formula  system  functional  remark  result
Hf₀.₅Zr₀.₅O₂, polar orthorhombic Pca21 structure, O sublattice 3.12% vacant with no charge compensation  coherent with the (001) plane of the polar phase at -2% biaxial strain, in its own most stable orientation, one SQS supercell (Hf₁₆Zr₁₆O₆₂)  r2SCAN+rVV10  -  ECN of Hf 6.7; average bond distance of Hf to its bonded neighbors 2.132 Å; ECN of Zr 6.3; average bond distance of Zr to its bonded neighbors 2.140 Å; ECN of O 3.4; average bond distance of O to its bonded neighbors 2.134 Å
perovskite SrHfO3 with 2 Er for Hf and 1 O vacancy in 8 formula units  lowest arrangement found, stress-free, space group Pm  r2SCAN+rVV10  not checked against measurements  ECoN(Hf) 6; Δr_max(Hf) from the ideal site 0.04 Å; average length of the bonds to erbium 2.137 Å; d_min of Er bonds 2.030 Å; ECoN(Er) 4.9; Δr_max(Er) from the ideal site 0.12 Å
antipolar o-HfO₂ (Pbca) with uncompensated V_O on 1.56% of O sites  clamping: polar-phase (001) plane at 0% biaxial strain, orientation: lowest in energy for this phase, cell: Hf₃₂O₆₃  r2SCAN+rVV10  -  ECN of Hf 6.7; average bond distance of Hf to its bonded neighbors 2.131 Å; ECN of O 3.5; average bond distance of O to its bonded neighbors 2.130 Å
anion-doped polar o-HfO₂ with 3.12% of the anion sites occupied by N and 1.56% of the O sites vacant as charge compensation  clamping: polar-phase (111) plane at -2% biaxial strain, orientation: lowest in energy for this phase, cell: Hf₃₂O₆₁N₂  r2SCAN+rVV10  -  ECN of Hf 6.7; average bond distance of Hf to its bonded neighbors 2.118 Å; ECN of O 3.4; average bond distance of O to its bonded neighbors 2.117 Å; ECN of N 3.9; average bond distance of N to its bonded neighbors 2.112 Å